Calculated properties

crystal	space group	theory	remark	formation energy [eV per atom]
Al3N7Y4	R3m	r2SCAN+rVV10	doubtful: it includes the strain energy of another functional's geometry	-1.6